Task: estimate the PBE+D3 result for tetragonal LiSrAlIn$_2$P$_4$ (P$\bar{4}$2m) (remark: doubtful: the cell and its end members may not have kept one structure).
Answer: energy of mixing from LiSrIn3P4 and LiSrAl3P4 in the P-43m structure -12.76 meV/atom

Task: estimate the PET-OMat-S (machine-learned potential) result for tetragonal LiSrAl$_2$InP$_4$ (P$\bar{4}$2m) (remark: doubtful: the cell and its end members may not have kept one structure).
Answer: energy of mixing from LiSrIn3P4 and LiSrAl3P4 in the P-43m structure -12.03 meV/atom